First-principles data

According to PET-MAD-S 1.6 (machine-learned potential), SnSi₃Ge₄ in #6 has a ΔH_f of 0.07 eV per atom.
According to DFT-PBEsol, Ti₂N₂O in #36 (remark: doubtful: it includes the strain energy of another functional's geometry) has a ΔH_f of -1.84 eV per atom.
At the DFT-PBE level, BaSrZr₂O₆ in #160 shows a ΔH_f of -3.27 eV per atom.
At the DFT-PBE level, Ba₂ZrTiO₆ in #99 shows a ΔH_f of -3.23 eV per atom.